Computed values

When a neutral Se vacancy (VSe) (3-fold site) in laitakarite (Bi$_{4}$Se$_{3}$) (28-atom cell, Se-rich) is calculated with PBE+D3(BJ), the formation enthalpy is 2.0 eV. We ran PBE on the (110) ordered In$_{0.2}$Al$_{0.8}$ surface (space group I4/mmm) (8.5 Å film) and found that its mean NN distance is 2.909 Å, its slab thickness between the outermost nuclei is 7.533 Å and its shortest nearest-neighbor distance is 2.838 Å.